Simulation summary

LDA gives Ga3Al3N2P4 (Cm) (-1.6% biaxial strain in the (010) plane) a distance from phosphorus to the furthest atom in its first coordination sphere of 2.400 angstrom and an out-of-plane strain ε$_⊥$ for the (010) orientation of 1.305 %. PBE+D3(BJ) gives ScTaCl$_8$ (P2, #3) a wavenumber of the lowest-lying optical phonon at the Brillouin zone centre (negative if imaginary) of 42.44 cm-1. GGA-PBE predicts that hexagonal vanadium disilicide ([11-20] axis strained uniaxially by -1.6%) has an electronic density of states near the Fermi level (within about 0.2 eV) of 0.592 states/eV per atom, an E$_{strained}$ − E$_{unstrained}$ of 3.909 meV/atom and a uniaxial tensile stress (negative in compression) of -6.019 GPa. Measurements on unstrained BaSe (NaCl structure, Fm-3m) find a smallest direct gap of 3.66 eV (2 K, at X). HSE06@PBE predicts that BaSe (Fm-3m) (on the lattice of PbSe) has a calculated minimum direct band gap of 2.377 eV.